We ran HISS on a Si vacancy with added 3 H near the interface of Si3N4 on Si(001) (3.8 Å into the Si from interface 1) (remark: one site in one model; includes a wider rearrangement of the stack; not checked against measurements) and found that its binding energy vs. 3 free H atoms (bound if > 0), Fermi energy at the valence-band maximum of Si is 9.21 eV.